- amorphous indium-gallium oxide (1:1 In:Ga), In atom (bonded to 5 O and 1 H; to 6 O without the defect; 2.24 Å from the defect) at an O vacancy holding one H (charge -1; as H on metal; the missing O was bonded to 2 In and 1 Ga; nearest metals Ga at 1.9 Å, In at 2.3 Å, In at 2.5 Å, In at 3.6 Å and Ga at 3.7 Å): HSE06 on r2SCAN geometries (remark: such values missed their lab check, which had only other elements; a learned potential made the glass; it may ionize in a larger cell; metals trap two of the electrons, and in HSE06 such forms are almost never as stable as charge +1) C_Q(¹¹⁵In) -375 MHz
- alpha-aluminum oxide (No. 167), substitutional Cl on the O site next to substitutional Y on the Al site, charge +2, spin 1/2, about C1 symmetry, nucleus: Al with 5 O at 1.78 to 2.02 Å, 2.37 Å from the atom with the most spin: r2SCAN on HSE06 geometries e²qQ/h of ²⁷Al -7.92 MHz, Voronoi spin population of the atom -0.003 electrons
- amorphous SiO2 surface model (OH coverage = 4.1 nm⁻²), band of the Hf-O stretch of OH bonded to Hf (one mode per cell) at the reacting site after the step (O)2Hf(NEtMe)2* + H2O → (O)2Hf(NEtMe)(OH)* + HNEtMe (earlier: Hf(NEtMe)4 binds at O-H and loses NEtMe as HNEtMe, then the grafted group loses NEtMe as HNEtMe to another O-H), cell area 1.5 nm²: PBEsol (remark: such values missed their lab check in r2SCAN+rVV10; one small patch, and a learned potential made the glass; the product may have lower forms; less sure, as it couples to atoms that were held) harmonic vibrational frequency 684 1/cm
- oxidation of the Si-Si bond in the silicon cluster model SiH2(SiH3)-SiH3 by H2O2 in aqueous solution, microsolvated with 1 extra H2O, 1 mol·L⁻¹ etchant, oxidation in several steps: r2SCAN-D4/SMD//B3LYP-D4 (remark: this method missed its lab check) reactant-complex free energy at 25 °C, referenced to the free reactants 27.0 kJ/mol, Gibbs free energy of the first transition state (Si-O bond formation) relative to the separated reactants at 25 °C 132.7 kJ/mol, G(intermediate) − G(separated reactants) with the bond still intact at 25 °C 126.5 kJ/mol, G_rel of TS2 (Si–O formation, Si–Si and O–O scission, 25 °C, zero at isolated reactants) 118.8 kJ/mol, ΔGPC relative to isolated reactants (T = 25 °C) -452.5 kJ/mol
- acidic Ge–Si hydrolysis (cluster: Ge(SiH3)3-SiH3, model for: SiGe, etchant: aq. H3O⁺), 3 extra explicit H2O, [etchant] = 1 M, dissociative mechanism: ωB97M-V/SMD//B3LYP-D4 (remark: this method missed its lab check) relative electronic energy of the pre-reactive complex (separated reactants set to zero) -22.8 kJ/mol, electronic energy of the first transition state relative to the separated reactants (Ge-Si breaks and 2 H transfers) 163.2 kJ/mol, electronic energy of the intermediate relative to the separated reactants (with the bond broken and nothing in its place) 101.8 kJ/mol, ΔE‡_elec (separated reactants → TS2, Ge–O bond formation) 122.3 kJ/mol, electronic energy of the product complex relative to the isolated reactants 2.6 kJ/mol
- an O vacancy with added 2 H near the interface of HfO2/SiO2 on Si(001) (model 2), 0.0 Å into the Si from interface 1, the upper (001) face of Si against SiO2: HSE06 (remark: one site in one model; not checked against measurements) binding energy (positive if bound) relative to 2 separate atoms of interstitial H 6.5 Å into the Si (Fermi level at the VBM of Si) 1.95 eV, binding energy (positive if bound) relative to 2 separate atoms of interstitial H 6.5 Å into the Si (Fermi level at mid-gap of Si) 3.08 eV, binding energy (positive if bound) relative to 2 separate atoms of interstitial H 6.5 Å into the Si (Fermi level at the CBM of Si) 2.68 eV
- amorphous indium-zinc oxide (1:5 In:Zn), Zn atom (neighbours O at 1.96, 1.96, 2.02 and 2.04 Å; nearest metal Zn at 3.10 Å; 2.66 Å from the defect) at interstitial H (charge +1; as a hydroxyl; nearest metals Zn at 2.4 Å, Zn at 2.4 Å, Zn at 2.5 Å, Zn at 2.6 Å and Zn at 2.7 Å): LAK on r2SCAN geometries (remark: such values missed their lab check; a learned potential made the glass; includes a lasting rearrangement of the glass) ⁶⁷Zn NQCC (C_Q) -14.8 MHz, η (EFG) 0.78
- amorphous Ga-Zn oxide (Ga:Zn = 1:2), Zn atom (neighbours O at 1.95, 2.00 and 2.32 Å; H at 1.56 Å; nearest metal Zn at 2.77 Å; 1.56 Å from the defect) at an O vacancy holding one H (charge -1; as H on metal; the missing O was bonded to 1 Ga and 2 Zn; nearest metals Zn at 1.5 Å, Ga at 1.6 Å, Zn at 1.9 Å, Ga at 3.2 Å and Zn at 3.2 Å): r2SCAN ΔSCF (remark: not checked against measurements; a learned potential made the glass; metals trap two of the electrons, and in HSE06 such forms are almost never as stable as charge +1; without the cell's charged background, about 0.2 eV higher per unit of positive charge) EB(Zn 2p) − ⟨EB(Zn 2p, defect-free film)⟩ -0.08 eV
- zinc-blende SiGe, substitutional Ir on the Si site, ordered-alloy cell, N↑ − N↓ equivalent to 1 μB with defect charge 0 and 0 μB with defect charge -1: DD-r2SCAN (remark: the same atoms are lower as another defect; the spin is unsure; from an extrapolated curve; such barriers missed their lab check, and real ones can be far lower) classical activation energy for hole capture at charge -1, from the CC diagram 0.82 eV
- interstitial O near the interface of amorphous HfO2 on amorphous In3GaZn2O8, 5.1 Å into the amorphous HfO2 from interface 1, bonded to 2 Hf + 1 O at charge 0, bonded to 3 Hf at charge -2: HSE06 (remark: one site in one model) net magnetic moment (spin only) in charge state 0 0.00 μ_B, d_min of the O atom (bond to O, q = 0) 1.465 angstrom, IAO-based partial atomic charge on O at total charge 0 -0.40 e
- Si28B24N54C8H10 model of amorphous SiBCN with 8 at.% hydrogen, reaction B-C + CH3OH → B-OCH3 + H-C of one molecule with one B-C bond, at the bond with the lowest-energy activated complex found: r2SCAN+rVV10 (remark: barely checked against measurements; the glass is a bond-switching model; this glass's gap and easiest reactions may be those of defects; probably about 0.2 eV too low, to judge by coupled cluster on molecules; the molecule may have easier ways to react) Ea (from the molecule's lowest state next to the bond) 1.56 eV
- zinc-blende gallium phosphide, substitutional Pt on the Ga site, charge +1, spin 1, about Cs symmetry, nucleus: Pt with 4 P at 2.31 to 2.34 Å, part of the defect and with the most spin: PBEsol on HSE06 geometries (remark: the ground state is unsure) Voronoi spin population of the atom 0.500 electrons